Simulation summary

formula  theory  remark  result
an O vacancy holding one H in amorphous Ga2O3  HISS  a learned potential made the glass; not checked against measurements; leaves out levels buried in the valence band  standard deviation over sites of the filled Kohn-Sham defect level (charge -1) 0.60 eV
H interstitial in amorphous In-Ga-O (In:Ga = 1:5)  HISS  a learned potential made the glass; not checked against measurements; leaves out levels buried in the valence band; some of its traps are shallow in r2SCAN, and may ionise in a larger cell  standard deviation over sites of the filled Kohn-Sham defect level (charge -1, as a hydroxyl beside two trapped electrons) 0.41 eV
an O vacancy in amorphous In-Ga-Zn oxide (In:Ga:Zn = 3:2:1)  HISS  a learned potential made the glass; leaves out levels buried in the valence band; some of its traps are shallow in r2SCAN, and may ionise in a larger cell  standard deviation over sites of the filled Kohn-Sham defect level (charge 0) 0.49 eV
single H atom trapped in an O vacancy in low-density amorphous InGaZnO4 (4.75 g cm⁻³)  hybrid DFT (HSE06)  a learned potential made the glass; not checked against measurements; leaves out levels buried in the valence band; some of its traps are shallow in r2SCAN, and may ionise in a larger cell  standard deviation over sites of the filled Kohn-Sham defect level (charge -1) 0.42 eV